[r2SCAN ΔSCF] wurtzite AlN in P63mc, vacancy of N, charge +1, atom: N with 4 Al at 1.86 to 1.92 Å, 3.1 Å from the defect (remark: such values missed their lab check): N 1s core-level binding energy shift from the defect-free crystal = 0.56 eV, initial-state N 1s binding-energy shift with respect to the pristine crystal = 0.68 eV, screening contribution to the N 1s binding-energy shift with respect to the pristine crystal = -0.12 eV
[PBEsol] Si(001)-2×1 surface without adsorbates, band of the wag of PH2 bonded to Si (one mode per cell) at the reacting site after the step PH3(g) → PH2* + H* (at the two atoms of one dimer (bare Si and bare Ge)), slab model with a cell area of 2.4 nm² (remark: not checked against measurements; the product may have lower forms): per-cell infrared absorption intensity for light polarized normal to the surface = 1.5 km/mol
[rev-vdW-DF2] OH-covered Si-terminated TiSi(210) surface (cell axes b < c < a), periodic surface cell of 0.97 square nanometres (remark: not checked against measurements; at best metastable in rev-vdW-DF2; lies above a mixture of thinner and denser layers in rev-vdW-DF2): adlayer formation energy per adsorbate at 12.3/nm², with gaseous H2O and H2 as reference states = -0.84 eV
[ωB97X-D3(BJ)] gaseous HfCl3(dmp), name: trichloro(3-dimethylaminopropyl)hafnium: shortest Hf–Cl bond length (central atom to ligand) = 2.358 angstrom, center-to-ligand d_max(Hf–Cl) = 2.377 angstrom, distance between the central Hf atom and a coordinating C atom = 2.223 angstrom, internuclear separation R(Hf–N) = 2.404 angstrom, θ_min(C–Hf–Cl) = 92 degrees, largest carbon–hafnium–chlorine bond angle = 127 degrees
[scalar-relativistic ωB97M-V] an isolated pair of neutral Li and Ge atoms, lowest electronic state found, relative to the separate atoms (remark: not checked against measurements): V(r = 0.07 Å) = 11631.8 eV, V(r = 0.1 Å) = 6807.6 eV, V(r = 0.125 Å) = 4742.7 eV, V(r = 0.15 Å) = 3448.4 eV, V(r = 0.2 Å) = 1966.7 eV, V(r = 0.25 Å) = 1209.9 eV
[r2SCAN+rVV10] a-SiC:H (42 at.% H, Si40C44H60), reaction Si-C + H2 → Si-H + H-C of one molecule with one Si-C bond, single typical site: bond length 1.88 Å, Si under attack with 1 H and 3 C neighbors, departing C with 2 H and 2 Si neighbors at 108°, 111° and 112° to the bond (remark: the glass is a bond-switching model; other bonds change too): ΔE_ZPE at the TS (vs. free gas + empty glass) = 0.10 eV
[scalar-relativistic PBE0] pair of neutral Ca and Pb atoms in vacuum, lowest state found, E(AB) − E(A) − E(B) (remark: not checked against measurements): V(r = 0.3 Å) = 9343.2 eV, V(r = 0.35 Å) = 6289.3 eV, V(r = 0.4 Å) = 4342.2 eV, V(r = 0.45 Å) = 3079.5 eV, V(r = 0.5 Å) = 2249.9 eV, V(r = 0.6 Å) = 1281.0 eV
[r²SCAN] (La, Nb) co-doped monoclinic HfO2 (P21/c) with 3.12% La and 3.12% Nb on the cation sites, 0 GPa, Hf30LaNbO64 quasirandom supercell, single configuration (remark: not checked against measurements): average high-frequency dielectric constant ε∞ = 4.61
[HSE06] tetragonal (P42/nmc) ZrO2 with N on 3.12% of the anion sites and F on 3.12% of the anion sites, Zr32O60N2F2 supercell, cell shape and volume relaxed to zero stress (remark: not checked against measurements): calculated energy gap (counting any defect levels) = 5.19 eV
[r²SCAN] GaN, substitutional Ge impurity at the N site, charge -1, atom: Ga with 3 N at 1.96 Å and 1 Ge at 2.21 Å, 2.2 Å from the defect: ground-state Bader charge of Ga = 1.24 e, Bader charge difference Δq of Ga (defective minus pristine crystal) = -0.37 e
[rev-vdW-DF2//r2SCAN+rVV10] Ir(111) with 1.0 F/nm² on the terrace, etch step *IrF + *F → IrF2(g) (the Ir is an adatom, and takes F from the terrace), in-plane supercell area: 1.02 nm2 (remark: not checked against measurements; a structure isn't fully relaxed): energy barrier = 0.49 eV, reverse activation barrier relative to the adsorbed products = 0.17 eV
[r2SCAN+rVV10//rev-vdW-DF2] the reaction cyclo[C(CHCH)CHCHCHCH]* → cyclo[C(CHC)CHCHCHCH]* + H* on Ru(10-11) (remark: the same calculation in rev-vdW-DF2 missed its lab check): Ea from the adsorbed reactant = 0.40 eV
[PBE0-D3(BJ)//ωB97X-D3(BJ)] the gas-phase dissociative electron attachment e⁻ + ZrF4(py) → ZrF3(py) + F⁻, py: pyridine (remark: not checked against measurements): 0 K thermochemical threshold energy = 3.04 eV
[rev-vdW-DF2//r2SCAN+rVV10] Cl/m-ZrO2(-111), hydroxylated, 4.5 bridging OH nm⁻², 0.75/nm² coverage (remark: not checked against measurements): adsorption energy, negative when adsorption is favourable = -1.47 eV, adsorption energy referenced to half a gas-phase Cl2 molecule = -0.05 eV
[ωB97M-V//ωB97X-D3(BJ)] the gas-phase dissociation SnH3(vinyl)⁻ → SnH3 + C2H3⁻ (remark: not checked against measurements; the ion is at best metastable): 0 K dissociation energy = 2.01 eV
[HSE06-D3//r2SCAN+rVV10] HfCp(NMe2)3 adsorbed on α-quartz SiO2(0001) with 9.7 geminal silanols per nm², non-dissociative adsorption, θ = 0.70 nm⁻² (remark: the same calculation in r2SCAN+rVV10 missed its lab check; at best metastable, as a reacted form is lower in r2SCAN+rVV10): adsorption energy, negative when adsorption is favourable = -0.78 eV